Simulation summary

1. Au5Cu [P-62m]: r2SCAN+SOC density of states within about 0.2 eV of the Fermi energy 0.304 states/eV per atom
2. LaSnSe [P4/nmm], (100)-oriented surface, 8.4 Å slab: DFT-PBEsol density of states within about 0.2 eV of the Fermi energy 0.453 states/eV per atom
3. YCo2In [Pmma], (001)-oriented surface, 21.2 Å slab: DFT-HSE06 density of states within about 0.2 eV of the Fermi energy 0.271 states/eV per atom, spin polarization near the Fermi level 27.77 %, maximum site-projected spin moment 2.127 μB
4. MgY2Se3, (001) surface slab, thickness ≈ 9 Å, indices referred to the ordered cell: DFT-r2SCAN density of states within about 0.2 eV of the Fermi energy 0.529 states/eV per atom
5. MgSc3Ru2 [P4/mmm], (110) surface, 9.1 Å film: WC (remark: doubtful) density of states within about 0.2 eV of the Fermi energy 0.844 states/eV per atom
6. PdAu, (100) surface slab, thickness ≈ 9 Å, indexed as {0001} in the underlying hexagonal cell, Hg substituted for the outermost Au: DFT-r2SCAN (remark: doubtful: the cells may differ in a second way, such as a distortion that only some of them made, so their differences needn't come from the stated change) density of states within about 0.2 eV of the Fermi energy 0.508 states/eV per atom
7. NiBiSe [P213], (001)-oriented surface, 12.3 Å slab: DFT-r2SCAN density of states within about 0.2 eV of the Fermi energy 0.499 states/eV per atom
8. TaPt [Pmma], (001)-oriented surface, 9.9 Å slab: DFT-PBEsol density of states within about 0.2 eV of the Fermi energy 0.881 states/eV per atom
9. Y2CuGa [Fm-3m], (110)-oriented surface, 12.3 Å slab: DFT-PBEsol (remark: doubtful) density of states within about 0.2 eV of the Fermi energy 0.717 states/eV per atom
10. SnBiSe3 [P21/m], (010)-oriented surface, 6.0 Å slab: DFT (LDA) density of states within about 0.2 eV of the Fermi energy 0.335 states/eV per atom
11. ordered NbW0.5Mo0.5 [F-43m], (110)-oriented surface, 6.8 Å slab: DFT (LDA) (remark: doubtful) density of states within about 0.2 eV of the Fermi energy 1.071 states/eV per atom
12. ScAg4 [I4/m], (110)-oriented surface, 9.2 Å slab: DFT-HSE06 density of states within about 0.2 eV of the Fermi energy 0.439 states/eV per atom